DFT-r2SCAN predicts that Cu substituting for Al at the coincidence interface of NiAl(110) with Ru(0001) (substituting on the most compressed Al site, one solute atom per 0.93 nm², matched at 8:15 surface cells, rotated by 30°, Ru strained by -0.2% and -2.2%) (remark: not checked against measurements; an idealized interface, with no sites tried inside the Ru) has a segregation energy relative to a substitutional site in bulk NiAl (negative = favorable segregation) of 0.00 eV. DFT-r2SCAN predicts that the Σ5 (210)[001] symmetric tilt coincidence-site-lattice boundary in CsCl-type NiAl with Cu occupying the Al site (Al substitutional site, 3.5 Å off the boundary plane, 1 solute/0.73 nm²) (remark: not checked against measurements) has a segregation energy relative to a substitutional site in bulk NiAl (negative = favorable segregation) of 0.01 eV. DFT-r2SCAN gives W-for-Ni substitution at the NiAl(110)‖w-AlN(0001̄) (N-terminated) coincidence interface (interfacial solute density of one atom per 0.93 nm², 8:11 surface cells in coincidence at 12.4°, AlN side strained by 3.7% and -2.7%) (remark: not checked against measurements; an idealized interface, with no sites tried inside the AlN) a solute binding energy at the most stable site relative to a substitutional site in bulk NiAl, negative if bound of -1.12 eV.